Computed values

At the r²SCAN+rVV10 level, a free-standing (111) film of 5 cation layers cut from monoclinic (P21/c) Hf0.5Zr0.5O2 (Hf and Zr in alternate planes, with 4 × (O replaced by 2 F) on each face per 49 Å² cell) (remark: not checked against measurements) shows a mean cation–fluorine bond length for 1-fold coordinated surface fluorine of 1.89 Å, a mean net atomic charge from Bader analysis for surface fluorine bound to 1 cation of -0.66 e, a ⟨dM–F⟩ for surface μ_2-F of 2.15 Å, a mean Bader charge of 2-coordinate fluorine at the surface of -0.75 e, a ⟨dM–F⟩ for surface μ_3-F of 2.25 Å and a mean Bader charge of 3-coordinate fluorine at the surface of -0.77 e.

At the r2SCAN meta-GGA level, cleavage along the (10-10) plane of hexagonal titanium aluminum nitride (Ti2AlN) (P63/mmc) (MAX-phase structure, a corrugated cut whose sides interlock by 0.86 Å, with Al outermost on both sides) (remark: this cut was chosen for its relaxed work, and a flat one may break fewer bonds) shows a decohesion stress at 0.15 Å opening without atomic relaxation of 17.7 GPa, a decohesion stress at 0.3 Å opening without atomic relaxation of 26.8 GPa, a decohesion stress at 0.45 Å opening without atomic relaxation of 30.1 GPa, a decohesion stress at 0.5 Å opening without atomic relaxation of 30.3 GPa, a decohesion stress at 0.6 Å opening without atomic relaxation of 29.6 GPa and a decohesion stress at 0.8 Å opening without atomic relaxation of 25.8 GPa.

At the B3LYP-D4/C-PCM level, the second transition state for cleavage of the W–O bond in the WO3 cluster model WO2(OH)-OWO2OH by HF2⁻ in water (6 further explicit waters, etchant at 1 mol/L, a path on which the metal first binds the new group; at this point: W-F forms and H transfer) shows a distance between the central W and the leaving O of 1.896 Å, an imaginary-mode frequency νi (magnitude) of 86 cm^-1, a W-F distance (forming bond) of 2.971 Å and a ∠(incoming group···central atom–leaving group) of 72 degrees.

According to r2SCAN meta-GGA, Ni_i in sellaite (magnesium difluoride) has a Ni–F nearest-neighbour bond length for charge -1 of 2.15 Å and a Ni–F nearest-neighbour bond length for charge -2 of 2.09 Å.

At the r²SCAN+rVV10 level, the band of the Al-O stretch of OH bonded to two Al (4 modes per cell) at the reacting site after the step O-H* + MoOCl4 → O-MoOCl3* + HCl on hydroxylated α-Al2O3(0001) surface with 15.3 bridging OH groups per nm² (slab model with a cell area of 1.4 nm²) (remark: not checked against measurements; the product may have lower forms; less sure, as it couples to atoms that were held) shows an out-of-plane IR intensity per cell of 11 km/mol.

At the r²SCAN+rVV10 level, the reaction O-Ti(OiPr)3* → O-Ti(OH)(OiPr)2* + MeCH=CH2 (alkene elimination; following O-H* + Ti(OiPr)4 → O-Ti(OiPr)3* + iPrOH; the grafted Ti is bonded to one O and one OH of the surface) on hydroxylated anatase TiO2(001), with 4.7 terminal OH per nm² (1.28 nm² cell) shows a zero-point contribution to the activation energy from an intermediate of -0.20 eV and a ZPE correction to the reaction energy, with separated products as the final state of -0.15 eV.

According to harmonic transition-state theory on rev-vdW-DF2, the reaction Mo(N(CH3)2)4* → Mo(N(CH3)2)3* + N(CH3)2* on Si-terminated tetragonal MoSi2(112) precovered with 4.8 I per nm² (periodic surface cell of 1.65 square nanometres) (remark: this method missed its lab check on clean surfaces' barriers; includes a transfer of charge that depends on the cell, and is probably overstated; the surface itself rearranges; the layer rearranges into a higher form than its reference, and a lower one may exist; only an estimate, as no saddle converged; may be too fast, as any rise to the separated fragments isn't counted) has a log10(k1/s⁻¹), forward step, T = 200 °C of -4.4, a log10(k1/s⁻¹), forward step, T = 300 °C of -1.8 and a log10(k1/s⁻¹), forward step, T = 400 °C of -0.1.

According to r2SCAN meta-GGA, an H atom (neighbours Zn at 1.72 Å (which has 4 O), Ga at 1.79 Å (4 O); nearest O at 2.42 and 2.54 Å) at an O vacancy holding one H (charge -1; as H on metal; the missing O was bonded to 2 Ga and 1 Zn; nearest metals Ga at 1.6 Å, Ga at 1.6 Å, Zn at 2.3 Å, Ga at 2.9 Å and Ga at 3.1 Å) in amorphous Ga-Zn-O with Ga:Zn = 5:1 (remark: such values missed their lab check, which had only other elements; a learned potential made the glass; metals trap two of the electrons) has a nuclear quadrupole coupling constant C_Q of ²H of -0.037 MHz and a quadrupolar asymmetry parameter ηQ of 0.46.